Computed values

formula; space group; case; method; result
monoclinic zirconium(IV) oxide; -; Ti_Zr defect, charge state -2, total spin 1, approximate point group C1; hybrid DFT (HSE06); "total oxygen spin population 0.26 electrons; total titanium spin population 1.58 electrons; total zirconium spin population 0.15 electrons"
alpha-quartz silicon(IV) oxide; P3₂21, trigonal; nearest-neighbor V_O–V_O pair, q = -1, S = 1/2, approximately C2 symmetry; hybrid DFT (HSE06); "total oxygen spin population 0.24 electrons; total silicon spin population 0.76 electrons"
cubic Y2O3; Ia-3; vacancy of O next to a vacancy of O, charge -1, spin 1/2, about C2 symmetry; PBEsol on HSE06 geometries; "total oxygen spin population 0.28 electrons; total yttrium spin population 0.72 electrons"
wurtzite zinc monoxide; -; nearest-neighbor V_O–V_Zn pair, q = +1, S = 1/2, approximately C1 symmetry; r²SCAN on HSE06 geometries; "total oxygen spin population 0.91 electrons; total zinc spin population 0.09 electrons"